DFT-HSE06 run on GaAc₂KSe₅ (I4/mcm, no. 140) finished: magnetic moment = 0.0 μB per atom
r2SCAN+rVV10 run on Pr₃P₂ (R3̄m, no. 166) finished: V/N = 30 Å³ per atom
DFT-HSE06 run on Ba4ThHf3O12 (P4/mnc) finished: D_calc = 8.09 g/cm³, E_hull (compound itself excluded from the hull) = 52 meV/atom
the study of adsorption in HSE06+D4 (starting from r2SCAN's structures) run on CoGa₅B₆O₁₈ (111̄) (P1̄, no. 2) finished: HSE06-D4 adsorption energy of NH₃ = -2.30 eV